First-principles data

formula; system; method; transition level ε(+1/+2) measured from the VBM [eV]; transition level ε(+1/+2) measured down from the CBM [eV]; transition level ε(0/+1) measured from the VBM [eV]; transition level ε(0/+1) measured down from the CBM [eV]; transition level ε(-1/0) measured from the VBM [eV]; transition level ε(-1/0) measured down from the CBM [eV]
α-CaF2; oxygen-for-fluorine substitution; HSE06 hybrid DFT; 0.32; 9.13; 2.11; 7.34; 4.23; 5.22